First-principles data

We ran PBE on the (110) surface of NbFeSb in F-43m (4.2 Å film) (remark: doubtful) and found that its vacuum work function is 4.12 eV.
We ran PBEsol on S substituting for N (next to 6 Zr) in ZrTiVN3 in P-3m1 (16.7% S) and found that its density of states within about 0.4 eV of the Fermi energy is 0.647 states/eV per atom.